First-principles data

| Crystal | Symmetry | Case | Method | Remark | Result |
|---|---|---|---|---|---|
| Heusler NbCo2Al | Fm-3m | - | DFT (r2SCAN) | doubtful | spin polarisation near the Fermi level 91.31 % |
| EuHgPb(10-10) slab | P63mc, #186 | slab thickness = 12.9 Å | HSEsol | - | spin polarisation near the Fermi level 40.89 %; largest atomic spin magnetic moment 7.048 Bohr magnetons |
| ScHfCuGa | F-43m | neutral Hf vacancy, 32-atom cell | DFT (r2SCAN) | - | spin polarisation near the Fermi level 6.45 % |
| Ba3ScTi2O9 | P-3m1, #164 | - | PBEsol+U | doubtful | spin polarisation near the Fermi level -17.25 % |
| FePd2Zn | - | (110)-oriented film, approx. thickness 8 Å, Ag instead of the outermost Zn | DFT (PBEsol) | doubtful | spin polarisation near the Fermi level -45.29 % |
| MnRuFeAl | R3m, #160 | neutral point defect Vac_{Mn}, 32-atom simulation cell | DFT (PBEsol) | - | spin polarisation near the Fermi level -26.96 %; net magnetic moment of the simulation cell (spin only) 1.938 Bohr magnetons; largest atomic spin magnetic moment 2.448 Bohr magnetons |
| Mn2RhAuSb2 | P-4m2, #115 | - | DFT (PBEsol) | - | spin polarisation near the Fermi level 59.04 %; largest atomic spin magnetic moment 3.810 Bohr magnetons; E_MAE (easy axis > 0) -0.026 meV atom⁻¹; magnetocrystalline anisotropy constant K (K > 0 for an easy axis) -0.216 MJ/m³; orbital magnetic moment of the most magnetic element 0.029 Bohr magnetons |
| CrAl8 | I4/mmm, #139 | neutral point defect Vac_{Al} (next to 10 Al and 2 Cr), 27-atom simulation cell | DFT (PBEsol) | doubtful | spin polarisation near the Fermi level -5.17 %; net magnetic moment of the simulation cell (spin only) 5.721 Bohr magnetons |
| Pt6Ni5Si | C2/m, #12 | point defect Ag_{Ni} (site 3 of 3), 1 of 15 replaced | SCAN+rVV10 | - | spin polarisation near the Fermi level -41.01 %; largest atomic spin magnetic moment 1.217 Bohr magnetons |
| Ni3Pt5Pd6Al2 | C2, #5 | - | DFT (PBEsol) | - | spin polarisation near the Fermi level -18.48 %; largest atomic spin magnetic moment 0.556 Bohr magnetons; Pt4Pd3Al–Ni4Pd3Al mixing energy (I4/mmm endmembers as reference) -8.805 meV atom⁻¹ |
| FeTaTe3 | P21/m, #11 | ultrathin sheet, 1-layer slab | BEEF-vdW | doubtful | spin polarisation near the Fermi level 2.90 % |
| Cr3Ga4 | C2/m, #12 | point defect Sb_{Cr} (next to 5 Cr and 7 Ga), 1 of 18 replaced | r²SCAN+rVV10 | - | spin polarisation near the Fermi level 3.90 %; net magnetic moment of the simulation cell (spin only) 56.67 Bohr magnetons; largest atomic spin magnetic moment 3.584 Bohr magnetons |
| FeZn2(001) slab | Cmcm, #63 | slab thickness = 10.5 Å | r²SCAN+rVV10 | doubtful | spin polarisation near the Fermi level -42.76 % |
| RhCo2Ag | P3m1 | Ni substituting for Co (next to 9 Co and 3 Rh), 1 in 18 | DFT (r2SCAN) | - | spin polarisation near the Fermi level -47.19 %; net magnetic moment of the simulation cell (spin only) 39.26 Bohr magnetons; largest atomic spin magnetic moment 2.135 Bohr magnetons |
| MoPt4Ni3 | C2/m | neutral Ni vacancy (next to 4 Mo and 8 Pt), 32-atom cell | DFT (r2SCAN) | doubtful: the cells may be in different spin or electronic states, so their differences needn't come from the stated change | spin polarisation near the Fermi level -38.66 %; net magnetic moment of the simulation cell (spin only) 9.669 Bohr magnetons |
| MoRu5Co | P3m1, #156 | - | hybrid DFT (HSE06) | doubtful: the cells may be in different spin or electronic states, so their differences needn't come from the stated change | spin polarisation near the Fermi level 4.47 % |